Calculations on MgHfIrGa [F-43m] with PBEsol+D3(BJ)-ATM (remark: doubtful) yield a static k value of 32.2. With MS-B86bl, we obtain for AlTi2NbB [P4/mmm, #123] (same cell size and shape as HfTi2AlB) a near-Fermi-level density of states (DOS, window half-width ≈ 0.2 eV) of 0.646 states/eV per atom.